Sc2Se3 (Fddd) by diffusion Monte Carlo on cohesion (with LDA's fixed nodes, against r2SCAN+rVV10) => ΔE_coh (DMC − DFT) -0.32 eV atom⁻¹
ClOF3 (Cm) by diffusion Monte Carlo on cohesion (with LDA's fixed nodes, against r2SCAN+rVV10) => ΔE_coh (DMC − DFT) -0.38 eV atom⁻¹
Na2ZrCl6 (P321) by diffusion Monte Carlo on cohesion (with LDA's fixed nodes, against r2SCAN) => ΔE_coh (DMC − DFT) 0.10 eV atom⁻¹
ClF3 (P-1) by diffusion Monte Carlo on cohesion (with LDA's fixed nodes, against r2SCAN+rVV10) => ΔE_coh (DMC − DFT) -0.29 eV atom⁻¹
ScHSe (P-6m2) by diffusion Monte Carlo on cohesion (with LDA's fixed nodes, against r2SCAN) => ΔE_coh (DMC − DFT) -0.08 eV atom⁻¹
BaMg2P2 (P-3m1) by diffusion Monte Carlo on cohesion (with LDA's fixed nodes, against r2SCAN) => ΔE_coh (DMC − DFT) -0.10 eV atom⁻¹
CsSbBr6 (R-3) by diffusion Monte Carlo on cohesion (with LDA's fixed nodes, against r2SCAN) => ΔE_coh (DMC − DFT) 0.11 eV atom⁻¹
Be11C4N2 (I4/mmm) by diffusion Monte Carlo on cohesion (with LDA's fixed nodes, against r2SCAN) => ΔE_coh (DMC − DFT) -0.28 eV atom⁻¹
CaMg5Te2O12 (P1) by diffusion Monte Carlo on cohesion (with LDA's fixed nodes, against r2SCAN) => ΔE_coh (DMC − DFT) -0.21 eV atom⁻¹
3R-ZrCl2 (R3m) by diffusion Monte Carlo on cohesion (with LDA's fixed nodes, against r2SCAN) => ΔE_coh (DMC − DFT) 0.12 eV atom⁻¹
CsK2P (Fm-3m) by diffusion Monte Carlo on cohesion (with LDA's fixed nodes, against r2SCAN) => ΔE_coh (DMC − DFT) 0.03 eV atom⁻¹
1T-ZrS2 (P-3m1) by diffusion Monte Carlo on cohesion (with LDA's fixed nodes, against r2SCAN+rVV10) => ΔE_coh (DMC − DFT) -0.14 eV atom⁻¹
KHI2 (I4/mcm) by diffusion Monte Carlo on cohesion (with LDA's fixed nodes, against r2SCAN+rVV10) => ΔE_coh (DMC − DFT) -0.08 eV atom⁻¹
beta-SeO2 (Pmc21) by diffusion Monte Carlo on cohesion (with LDA's fixed nodes, against r2SCAN+rVV10) => ΔE_coh (DMC − DFT) -0.29 eV atom⁻¹
NaMgI3 (R-3) by diffusion Monte Carlo on cohesion (with LDA's fixed nodes, against r2SCAN) => ΔE_coh (DMC − DFT) 0.08 eV atom⁻¹
anti-bixbyite Be3P2 by diffusion Monte Carlo on cohesion (with LDA's fixed nodes, against r2SCAN) => ΔE_coh (DMC − DFT) -0.31 eV atom⁻¹
alpha-BeI2 (Ibam) by diffusion Monte Carlo on cohesion (with LDA's fixed nodes, against r2SCAN+rVV10) => ΔE_coh (DMC − DFT) -0.18 eV atom⁻¹
alpha-TeO2 (P41212) by diffusion Monte Carlo on cohesion (with LDA's fixed nodes, against r2SCAN+rVV10) => ΔE_coh (DMC − DFT) -0.37 eV atom⁻¹
ScAlCO (P6_3mc) by diffusion Monte Carlo on cohesion (with LDA's fixed nodes, against r2SCAN) => ΔE_coh (DMC − DFT) -0.03 eV atom⁻¹
antiperovskite Ca3SbN by diffusion Monte Carlo on cohesion (with LDA's fixed nodes, against r2SCAN) => ΔE_coh (DMC − DFT) -0.19 eV atom⁻¹
AsSeI (P3m1) by diffusion Monte Carlo on cohesion (with LDA's fixed nodes, against r2SCAN+rVV10) => ΔE_coh (DMC − DFT) -0.35 eV atom⁻¹
cristobalite-type BPO4 by diffusion Monte Carlo on cohesion (with LDA's fixed nodes, against r2SCAN+rVV10) => ΔE_coh (DMC − DFT) -0.12 eV atom⁻¹
KCa2(HPO4)(H2PO4)3·2H2O (P1) by diffusion Monte Carlo on cohesion (with LDA's fixed nodes, against r2SCAN) => ΔE_coh (DMC − DFT) -0.03 eV atom⁻¹
Ruddlesden-Popper Ba2ZrO4 by diffusion Monte Carlo on cohesion (with LDA's fixed nodes, against r2SCAN) => ΔE_coh (DMC − DFT) 0.01 eV atom⁻¹
TeO3 (R-3c) by diffusion Monte Carlo on cohesion (with LDA's fixed nodes, against r2SCAN) => ΔE_coh (DMC − DFT) -0.39 eV atom⁻¹
Ba4Zr5O14 (Cmmm) by diffusion Monte Carlo on cohesion (with LDA's fixed nodes, against r2SCAN) => ΔE_coh (DMC − DFT) -0.01 eV atom⁻¹
Ca3Al2As4 (C2/c) by diffusion Monte Carlo on cohesion (with LDA's fixed nodes, against r2SCAN+rVV10) => ΔE_coh (DMC − DFT) -0.33 eV atom⁻¹
ZrNH (F-43m) by diffusion Monte Carlo on cohesion (with LDA's fixed nodes, against r2SCAN+rVV10) => ΔE_coh (DMC − DFT) 0.04 eV atom⁻¹, reduction in cohesive energy by diffusion Monte Carlo -0.04 eV atom⁻¹
antifluorite Be2C by diffusion Monte Carlo on cohesion (with LDA's fixed nodes, against r2SCAN) => ΔE_coh (DMC − DFT) -0.32 eV atom⁻¹
LaHTe (P-6m2) by diffusion Monte Carlo on cohesion (with LDA's fixed nodes, against r2SCAN+rVV10) => ΔE_coh (DMC − DFT) 0.04 eV atom⁻¹, reduction in cohesive energy by diffusion Monte Carlo -0.04 eV atom⁻¹
MgBe4CN2 (R-3m) by diffusion Monte Carlo on cohesion (with LDA's fixed nodes, against r2SCAN) => ΔE_coh (DMC − DFT) -0.22 eV atom⁻¹
B4C (Cm) by diffusion Monte Carlo on cohesion (with LDA's fixed nodes, against r2SCAN+rVV10) => ΔE_coh (DMC − DFT) -0.24 eV atom⁻¹